compound; system; theory; remark; Arrhenius activation energy of the reaction from the adsorbed state (400 °C) [eV]; log10 of the prefactor of the reaction from the adsorbed state in s⁻¹ (400 °C); log10 of the rate constant of the reaction from the adsorbed state in s⁻¹ (400 °C); log10 of the reaction probability per collision (400 °C)
amorphous Al2O3 with 7.2 OH per nm²; "reaction O-H* + MoO2Br2 → O-MoO2Br* + HBr at a full inhibitor layer of bis(dimethylamino)dimethylsilane (bound by SiMe2(NMe2)2 + H* → SiC4H12N* + C2H7N; 1.8 per nm²), 1.11 nm² cell, gas at 10 Pa"; transition-state theory on r2SCAN+rVV10; "not checked against measurements; an unconfirmed saddle; one patch of a glass that a learned potential made; the slab has a lower form; with estimated vibrations"; 0.94; 13.2; 6.2; -2.1